Within rev-vdW-DF2, 3-layer WSe2 with AbA BcB CbC stacking (stacking written from the bottom layer up, anion sites capitalized) (remark: not checked against measurements; sensitive to the choice of valence shells) is found to have an Eb per interface of 22.72 meV/Å².